Simulation summary

compound & symmetry & theory & formation energy from the elements [eV per atom] \\
\hline
tantalum sulfide TaS5 & P21/m & rev-vdW-DF2 & -0.52 \\
zirconium tantalum boride ZrTa2B4 & Immm & r2SCAN meta-GGA & -0.93 \\